Simulation summary

MACE-MPA-0 (machine-learned potential) predicts that AuCoGe2 (100) in Pmn21, no. 31 (7.3 Å film) has a γ_surf of 0.5 J/m^2. GGA-PBE gives the (010) surface of ZrTiSi2 in Pmc21 (15.5 Å film) a γ_surf of 2.3 J/m^2.